DFT results

crystal  system  theory  remark  energy of the initial state relative to the neutral dangling bond alone and NH3 in the gas [eV]  energy of the transition state relative to the neutral dangling bond alone and NH3 in the gas [eV]
near-interface Ga dangling bond with three As back-bonds at Al2O3/In0.5Ga0.5As(110)  1.2 Å into the In0.5Ga0.5As from interface 1, the upper (110) face of In0.5Ga0.5As against Al2O3, total charge 0, reaction: Ga• + NH3 → Ga-NH2 + H  r²SCAN  one path at one site in one model; the released atom ends up bonded, not free; not checked against measurements  -0.05  0.99